First-principles data

Si(100)-(2×1) slab with one OH at the same end of every dimer in a row and one H at the opposite end, surface Si atom (bonded to H and 2 Si, and to C of the adsorbate; 1.4 Å below the adsorbate-free surface's top heavy atom) beside reacted HCHO (inserted into a surface Si-Si bond), coverage 0.85 per nm² / r2SCAN ΔSCF on r2SCAN+rVV10 geometries (remark: the surface is metastable, as it has a lower form; other products may be lower) / Si 2p3/2 binding energy (referenced to the vacuum level of the adsorbate-free surface, calibrated to one measured line): 104.03 eV / ΔBE(Si 2p3/2) vs. the substrate peak: 0.46 eV / initial-state term of ΔE_B(Si 2p3/2) relative to the substrate line: -0.05 eV / Si 2p3/2 core-level shift from the substrate line (final-state part only): 0.51 eV